Simulation summary

W4Mo3N7 (P3m1)
functional: revPBE
remark: doubtful: it includes the strain energy of another functional's geometry
E_rel (reference: P-6m2 ordering, 21% unlike pairs): 6.485 meV per atom